crystal & symmetry & theory & volume [Å³ per atom] \\
\hline
AuSn₄P₂ & C2/m & r2SCAN & 24.9 \\